Computed values

PBEsol+DMFT gives a (101) slab of Ta3WRu2 (space group P4/mmm, tetragonal) (6.0 Å film) a maximum long-time d-shell magnetic moment in the paramagnetic phase of 0.088 Bohr magnetons, a largest instantaneous d-electron local moment of 1.510 Bohr magnetons and a mass enhancement m*/m of 1.046.
PBEsol+DMFT predicts that Fe5AgPt3Ni (space group Pmm2, orthorhombic) has a maximum long-time d-shell magnetic moment in the paramagnetic phase of 2.567 Bohr magnetons and a largest instantaneous d-electron local moment of 2.780 Bohr magnetons.
PBEsol+DMFT gives Rh5Co8Ni3 (space group P3m1, trigonal) a maximum long-time d-shell magnetic moment in the paramagnetic phase of 0.986 Bohr magnetons and a largest instantaneous d-electron local moment of 1.706 Bohr magnetons.
PBEsol+DMFT predicts that Sc3FeRu2Si3 (space group Amm2, orthorhombic) has a maximum long-time d-shell magnetic moment in the paramagnetic phase of 0.384 Bohr magnetons, a largest instantaneous d-electron local moment of 1.736 Bohr magnetons and a mass enhancement m*/m of 1.398.
PBEsol+DMFT gives the neutral I self-interstitial (I_i) in Cs2LiCrI6 (space group P-3m1, trigonal) (30-atom cell) a maximum long-time d-shell magnetic moment in the paramagnetic phase of 3.504 Bohr magnetons and a largest instantaneous d-electron local moment of 3.674 Bohr magnetons.
PBEsol+DMFT gives TiNi7 (space group P-6m2, hexagonal) a maximum long-time d-shell magnetic moment in the paramagnetic phase of 0.256 Bohr magnetons and a largest instantaneous d-electron local moment of 1.615 Bohr magnetons.
PBEsol+DMFT gives the (10-10) surface of Ta2W9Mo (space group P-3m1) (3.9 Å film) a maximum long-time d-shell magnetic moment in the paramagnetic phase of 0.074 Bohr magnetons, a largest instantaneous d-electron local moment of 1.746 Bohr magnetons and a mass enhancement m*/m of 1.008.
PBEsol+DMFT gives a Zr-for-Ta substitution (Zr_Ta) in ScTaFe4 (space group F-43m, cubic) (1 in 4) a maximum long-time d-shell magnetic moment in the paramagnetic phase of 0.939 Bohr magnetons and a largest instantaneous d-electron local moment of 2.029 Bohr magnetons.
PBEsol+DMFT predicts that Ti substituting for Hf in KCuHfS3 (space group Cmcm) (1 in 6) has a maximum long-time d-shell magnetic moment in the paramagnetic phase of 0.039 Bohr magnetons and a largest instantaneous d-electron local moment of 1.409 Bohr magnetons.
PBEsol+DMFT gives NaBa3Ru2O9 (space group P-3m1, trigonal) a maximum long-time d-shell magnetic moment in the paramagnetic phase of 1.440 Bohr magnetons and a largest instantaneous d-electron local moment of 2.128 Bohr magnetons.
PBEsol+DMFT gives Pt2NiAg (space group R-3m, rhombohedral) a maximum long-time d-shell magnetic moment in the paramagnetic phase of 0.670 Bohr magnetons, a largest instantaneous d-electron local moment of 1.063 Bohr magnetons and a mass enhancement m*/m of 2.109.
PBEsol+DMFT gives neutral Al on the Fe site (Al_Fe) in Fe2Al3 (space group I4/mmm, tetragonal) (25-atom cell) a maximum long-time d-shell magnetic moment in the paramagnetic phase of 0.275 Bohr magnetons and a largest instantaneous d-electron local moment of 1.622 Bohr magnetons.